DFT results

* Lu2CoAl3 (space group P63/mmc): r2SCAN, from the optical spectrum Drude plasma frequency 2.41 eV
* CrB-type VB: r2SCAN, from the optical spectrum Drude plasma frequency 4.11 eV
* Ga2Ta (space group Cmcm): r2SCAN, from the optical spectrum Drude plasma frequency 4.66 eV
* In4NiCa (space group Cmcm): r2SCAN, from the optical spectrum Drude plasma frequency 5.12 eV
* MnB4 (space group Pnnm): r2SCAN, from the optical spectrum Drude plasma frequency 2.48 eV
* Zr2SeS2 (space group C2/m): r2SCAN, from the optical spectrum Drude plasma frequency 3.64 eV
* Nb2Ta3 (space group I4/mmm): r2SCAN, from the optical spectrum Drude plasma frequency 8.45 eV
* FeNbSi (space group Pnma): r2SCAN+rVV10, from the optical spectrum Drude plasma frequency 2.51 eV
* Cd5Na3 (space group I-4m2): r2SCAN+rVV10, from the optical spectrum Drude plasma frequency 5.39 eV
* Zr4N (space group Cmce): r2SCAN, from the optical spectrum Drude plasma frequency 2.46 eV
* Ga5CdO8 (space group F-43m): r2SCAN, from the optical spectrum Drude plasma frequency 2.88 eV
* ZnZr2 (space group I4/mmm): r2SCAN, from the optical spectrum Drude plasma frequency 4.08 eV
* W7Ta (space group P4/mmm): r2SCAN+rVV10, from the optical spectrum Drude plasma frequency 6.41 eV
* YCBr (space group C2/m): r2SCAN, from the optical spectrum Drude plasma frequency 3.76 eV
* IrZr3N (space group Cmcm): r2SCAN+rVV10, from the optical spectrum Drude plasma frequency 3.37 eV
* Be2Hf (space group P6/mmm): r2SCAN, from the optical spectrum Drude plasma frequency 5.55 eV
* Tb4FeGa12 (space group Im-3m): r2SCAN, from the optical spectrum Drude plasma frequency 4.08 eV
* Y2Te (space group I4/mmm): r2SCAN+rVV10, from the optical spectrum Drude plasma frequency 3.01 eV
* SnErLi (space group P63mc): r2SCAN, from the optical spectrum Drude plasma frequency 1.94 eV
* TlZr3S (space group Pm-3m): r2SCAN, from the optical spectrum Drude plasma frequency 3.24 eV
* GaSc4S3 (space group I4/mmm): r2SCAN, from the optical spectrum Drude plasma frequency 3.38 eV
* Co3Fe2Mn (space group P-3m1): r2SCAN, from the optical spectrum Drude plasma frequency 4.41 eV
* W4Ta (space group I4/m): r2SCAN, from the optical spectrum Drude plasma frequency 6.72 eV
* AlGa3U2 (space group P-6m2): r2SCAN, from the optical spectrum Drude plasma frequency 2.37 eV